DFT results

HSE06 run on tetragonal Sr3BaS4 (space group No. 123) finished: calculated energy band gap = 3.3 eV
r²SCAN run on Ir2Al3 (space group P-3m1) finished: density of states within about 0.4 eV of the Fermi energy = 0.469 states/eV per atom
vdW-DF2 run on orthorhombic Rh5Mo3 (space group No. 38), Ta atom occupying a Mo lattice site (site 3 of 3), 1 in 12 (remark: doubtful: it includes the strain energy of another functional's geometry) finished: substitution energy E_sub = -0.8 eV
r²SCAN run on trigonal Al2WTi3C2 (space group No. 156), Ag atom occupying a Ti lattice site (site 2 of 3), 1 in 12 finished: lattice parameter a = 3.030 Å, lattice constant c = 13.75 Å, ⟨d⟩ from the doped site to its 3 NNs = 2.440 Å, ΔV_atom/V_atom = 0.833 %
HSE06 run on tetragonal Cu4KS3 (space group No. 123), Ba atom occupying a K lattice site, 1 in 4 finished: density of states within about 0.4 eV of the Fermi energy = 0.294 states/eV per atom
HSE06 run on triclinic MoNb2Ti4 (space group No. 2), (001) surface, 12.1 Å film finished: work function φ = 3.8 eV
HSE06 run on tetragonal Al3Co2 (space group No. 139) finished: density of states within about 0.4 eV of the Fermi energy = 0.216 states/eV per atom, spin polarization near the Fermi level = 22.37 %, maximum local spin moment = 0.988 μB
PBEsol run on tetragonal CoRh (space group No. 99), (110) surface, 5.5 Å film finished: average distance from each atom to its closest neighbor = 2.446 Å, film thickness (nucleus to nucleus) = 3.730 Å, closest atom–atom distance = 2.315 Å
LDA run on monoclinic VTi2Se6 (space group No. 12) finished: density of states within about 0.4 eV of the Fermi energy = 0.603 states/eV per atom, spin polarization near the Fermi level = 10.40 %, maximum local spin moment = 0.348 μB
PBEsol+SOC run on 2H-ScCuO2 (space group P63/mmc), Re substituting for Sc, 25% Re (remark: doubtful: the moment doesn't fit the electron count, so bands are partly filled on this k-mesh) finished: M_tot per cell = 1.691 μB, maximum local spin moment = 1.475 μB, max. abs. orbital moment on a single atom = 0.098 μB
PBEsol run on orthorhombic Zn4HgSTe4 (space group No. 44) finished: polycrystalline transverse sound velocity = 1.933 km s⁻¹, elastic Debye temperature θ_D = 213.9 K
mBJ run on orthorhombic strontium zincate (space group No. 63) (remark: doubtful) finished: m_h* (harmonic average over directions) = 1.892 m₀